First-principles data

With r2SCAN+U, we obtain for AgNi2TeO6 (P1) a centroid of the phonon DOS of 343 cm⁻¹, a first-moment Debye temperature of 659 K, a maximum phonon gap of 37 cm⁻¹, a ZPE of 63.8 meV/atom and a specific heat at constant volume at 298 K of 0.433 J/g·K.

Calculations on electrons in NaSbF6 (Fm-3m) with r2SCAN + spin-orbit coupling yield a thermoelectric power (TEP) at 900 K with doping of 1e+18 per cubic centimetre of -622 μV K⁻¹, a thermoelectric power (TEP) at 900 K with doping of 1e+19 per cubic centimetre of -424 μV K⁻¹, a thermoelectric power (TEP) at 900 K with doping of 1e+20 per cubic centimetre of -232 μV K⁻¹ and a thermoelectric power (TEP) at 900 K with doping of 1e+21 per cubic centimetre of -78 μV K⁻¹.

Calculations on Cu<sub>3</sub>EuO<sub>8</sub>Pb<sub>2</sub>Sr<sub>2</sub> (P4/mmm) with r2SCAN meta-GGA (remark: has imaginary modes; may be too low, without LO-TO splitting) yield a high-frequency edge of the phonon DOS of 620 cm⁻¹.

Calculations on La2Pd2O7 (Fd-3m) with r2SCAN meta-GGA yield a volume of 13.2 Å³ per atom.